DFT results

compound  system  functional  remark  net GPC (Rh, 300 °C) [atoms/nm²]
thermal ALD of Rh on Rh(111) from Rh(Me-amd)(CO)2, then O2, then NH3  doses: 10 Pa for 2 s then 100 Pa for 10 s then 100 Pa for 10 s, with 5 s purges, Me-amd: N,N'-dimethylacetamidinate  a mean-field microkinetic model on optB88-vdW//rev-vdW-DF2 (worse than guessing on published processes)  this model missed its lab check; the model has no sink for the precursor's carbon, so any that stays limits growth; unlimited, CVD-like growth from an endless supply of gas, with solid C favoured; the cycles swing, perhaps falsely, and their mean is taken  3.8